DFT results

Calculations on SiB<sub>2</sub>O<sub>5</sub> in R32 with r²SCAN+rVV10 yield a bulk modulus B<sub>0</sub> of 22 GPa.